* hydroxylated wz-ZnO(0001) (5.6 μ-OH nm⁻²), surface Zn atom (bonded to 4 O; 1.3 Å below the adsorbate-free surface's top heavy atom; one of 2 alike) beside intact adsorbed NH3, coverage 0.92 per nm²: r2SCAN+rVV10 (remark: the slab has an unscreened polarization field; a bond of the surface opens) shortest Zn–O bond 1.97 Å, largest bond length d(Zn–O) 2.03 Å
* clean Si0.5Ge0.5(001)-2×1, band of the umbrella of SiH3 bonded to Si (one mode per cell) at the reacting site after the step Si2H6(g) → Si2H5* + H* (at the two atoms of one dimer (bare Si and bare Si)), 2.5 nm² cell: rev-vdW-DF2 (remark: the product may have lower forms) harmonic frequency 827 cm^-1
* AlAs (F-43m), in compression along [111], other stresses relaxed: r²SCAN (remark: past the first instability in r2SCAN) transverse strain ε_[1-10] under an applied compressive strain of 20% 5.2 %, transverse strain ε_[1-10] under an applied compressive strain of 22% 5.8 %, transverse strain ε_[1-10] under an applied compressive strain of 23.1% 6.2 %, transverse strain ε_[1-10] under an applied compressive strain of 24% 6.5 %, transverse strain ε_[1-10] under an applied compressive strain of 25% 7.0 %, transverse strain ε_[1-10] under an applied compressive strain of 26% 7.4 %
* oxygen vacancy with an added hydrogen atom near the interface of SiO2 deposited on the polar faces of GaN, 5.8 Å into the amorphous SiO2 from interface 1, the Ga face, (0001), of GaN against SiO2: HSE (remark: one site in one model; the passivant doesn't stay bonded at the defect; the defect moves or rebonds away from this site; not checked against measurements) passivation energy ΔE_pass w.r.t. molecular H2 at E_F − E_VBM = E_g/2 in GaN (< 0 if exothermic) -1.07 eV
* alpha-GaN, Mg_Ga–Si_Ga, charge 0, C1 symmetry: RPBE at r2SCAN's lattice ⟨d(Si–N)⟩ over 4 N neighbors of the defect Si 1.777 Å
* H at an interstitial site in amorphous In-Ga-Mg oxide (In:Ga:Mg = 1:1:1 at. ratio), 154-atom sample no. 5: r²SCAN (remark: a learned potential made the glass; the activation energy is too high, to judge by measurements on In-Ga-Zn oxides) long-range diffusion barrier relative to the most stable site, q = +1 1.89 eV
* monoclinic ZrO2 (P21/c), C on O's site next to N on O's site, charge 0, spin 1/2, on the O site with 4 Zr at a mean 2.21 Å and the O site with 3 Zr at a mean 2.09 Å, about C1 symmetry, nucleus: Zr with 5 O at 2.05 to 2.20 Å, 1 N at 2.11 Å and 1 C at 2.17 Å, 2.11 Å from the atom with the most spin: DD-PBE0 on HSE06 geometries (remark: this charge is never the stable one; the sign means little, as η is near 1) C_Q(⁹¹Zr) -27.3 MHz
* AlNi (Pm-3m), F-O pair (both atoms off-center substitutionals on Ni sites), CsCl type structure, 108-site supercell, 4.52 Å apart, on lattice sites 4.96 Å apart, sharing no host neighbours, F beside 2 Al, O beside 4 Al and 1 Ni: r²SCAN minimum O-Al distance 1.95 Å, displacement of O from the ideal lattice site 1.16 Å